RPBE predicts that Ti substituting for Rh at the Σ3 (111)[1-10] symmetric tilt grain boundary in RhAl with the CsCl structure (0.61 nm² per solute atom) (remark: not checked against measurements) has a min E_seg vs. substitutional solute in bulk RhAl (E_seg < 0: segregation favored) of -1.10 eV.